a-InGaZnO4 (low density, 5.24 g/cc), O atom (bonded to 1 In, 1 Ga and 1 Zn at 1.80 to 2.10 Å), quenched, defect-free, sample ID 2 by LAK on r2SCAN geometries (remark: such values missed their lab check; a learned potential made the glass) → ¹⁷O quadrupole coupling C_Q (eQV_zz/h) 4.49 MHz